First-principles data

When CH3CHCH2 on the (111) surface of molybdenum is calculated with optB88-vdW//rev-vdW-DF2 (remark: the same calculation in rev-vdW-DF2 missed its lab check), the E_ad (negative = bound) is -1.46 eV and the energy of formation from CH4(g) and H2(g) is 1.34 eV.
We ran r2SCAN+rVV10 on the band of the rock of CH3 bonded to C (the 2nd highest in wavenumber of 4 such; 4 modes per cell) at the reacting site after the step O-H* + Mo(NtBu)2(NMe2)2 → O-Mo(NtBu)2(NMe2)* + HNMe2 on α-cristobalite SiO2(101) surface with 4.9 single silanol groups per nm² (1.6 nm² cell) (remark: not checked against measurements; the product may have lower forms) and found that its IR band intensity per simulation cell (electric field along the surface normal) is 22 km/mol.
We ran LAK ΔSCF on r2SCAN geometries on an amorphous multicomponent oxide with In, Ga and Zn cations in a mole ratio of 10:1:1 (defect-free, quenched sample 3) (remark: such values missed their lab check; a learned potential made the glass) and found that its change in the site-averaged binding-energy spacing ΔE_B(O 1s − In 3d) on going from crystalline In2O3 to the sample is -0.07 eV, its shift in the mean binding-energy separation (O 1s minus Ga 2p) with respect to crystalline β-Ga2O3 is -0.33 eV and its change in the site-averaged binding-energy spacing ΔE_B(O 1s − Zn 2p) on going from crystalline ZnO to the sample is -0.31 eV.
When an isolated neutral Nb–Tl atom pair (lowest electronic state found) is calculated with scalar-relativistic r2SCAN, the highest occupied molecular orbital energy at a separation of 2.4 Å is -3.65 eV and the highest occupied molecular orbital energy at a separation of 2.6 Å is -3.53 eV.
When the gas-phase ion-pair formation e⁻ + BOF → BF⁺ + O⁻ + e⁻ is calculated with B2GP-PLYP-D3(BJ)//ωB97X-D3(BJ) (remark: not checked against measurements), the thermodynamic energy threshold E_thr at 0 K is 16.96 eV.
We ran r2SCAN+rVV10//rev-vdW-DF2 on C2H6 on the (111) surface of nickel (remark: the same calculation in rev-vdW-DF2 missed its lab check) and found that its E_ad (negative = bound) is -0.30 eV and its energy of formation from CH4(g) and H2(g) is 0.50 eV.
We ran LAK on intermetallic Lu5Ni2In4 (Pbam, #55) (r2SCAN structure, axes c < a < b) and found that its specific Sharvin conductance, (001) plane is 0.464 ×10¹⁵ S/m², its specific Sharvin conductance, (100) plane is 0.294 ×10¹⁵ S/m², its specific Sharvin conductance, (010) plane is 0.196 ×10¹⁵ S/m², its specific Sharvin conductance, (110) plane is 0.286 ×10¹⁵ S/m², its specific Sharvin conductance, (101) plane is 0.475 ×10¹⁵ S/m² and its specific Sharvin conductance, (011) plane is 0.465 ×10¹⁵ S/m².
We ran HSE06-D3(BJ)//r2SCAN+rVV10 on an inhibitor layer of aniline (bound by aniline + NH2* → C6H6N* + NH3) on aminated monoclinic HfO2(001) surface with 3.8 NH2 and 3.8 OH groups per nm² (all in bridging sites) (1.06 nm² cell) (remark: r2SCAN+rVV10 missed its lab check on layers' densities and losses; the slab has a lower form) and found that its full-layer coverage, until sites run out or further molecules gain over 0.5 eV less than the first is 3.8 molecules per nm².
When an O atom (bonded to 3 Ga; 3.13 Å from the defect) at interstitial H (charge -1; as H on metal; nearest metals Zn at 1.7 Å, In at 1.9 Å, Zn at 2.3 Å, Zn at 2.9 Å and Ga at 3.1 Å) in amorphous In-Ga-Zn oxide (In:Ga:Zn = 1:1:2) is calculated with DFT-r2SCAN (remark: not checked against measurements; a learned potential made the glass; usually not the lowest form at this charge; includes a lasting rearrangement of the glass; without the cell's charged background, about 0.2 eV higher per unit of positive charge; with the core hole its sign may differ), the initial-state O 1s core-level shift (CLS) from the mean O binding energy in the defect-free film is 0.67 eV and the initial-state ΔBE(O 1s) vs. the same atom without the defect is 0.02 eV.
When the gas-phase ion-pair dissociation e⁻ + SF5 → SF4⁺ + F⁻ + e⁻ is calculated with PBE0-D3(BJ)//ωB97X-D3(BJ) (remark: not checked against measurements), the thermodynamic energy threshold E_thr at 0 K is 10.10 eV.
We ran HSE06 on r2SCAN+rVV10 geometries on polar orthorhombic (Pca21) Hf0.5Zr0.5O2 with Mg on 3.12% of the cation sites and compensating vacancies on 1.56% of the O sites ((111) film at 0% biaxial strain, one quasi-random Zr16Hf15MgO63 cell, uniform polarization reversal through the tetragonal structure) and found that its calculated energy band gap (at the transition state) is 5.58 eV.
We ran PBEsol on r2SCAN geometries on substitutional Ir on the Pd site in amorphous Pd78Cu6Si16 (mean over sites) (remark: the same calculation in r2SCAN missed its lab check; a learned potential made the glass; sites were chosen for an easy hop of the host's atom) and found that its ΔQ relative to Pd self-diffusion (ΔE_m − E_b, vacancy mechanism, E_b > 0 for attraction) is 0.20 eV.